DFT results

* near-interface O vacancy at Al$_2$O$_3$ on cation-terminated In$_{0.5}$Ga$_{0.5}$As(001), 3.3 Å into the amorphous Al2O3 from interface 2, the lower cation-terminated (001) face of In0.5Ga0.5As against Al2O3, at a site bonded to 3 Al: DFT (r2SCAN) (remark: one site in one model; one charge is only metastable; a nearby site is lower; a lower state of another sort isn't counted; a lower structure may be missing; the same calculation in HSE06 missed its lab check) +2/+1 trap level above the In$_{0.5}$Ga$_{0.5}$As valence band edge 1.53 eV, +2/0 trap level above the In$_{0.5}$Ga$_{0.5}$As valence band edge 0.89 eV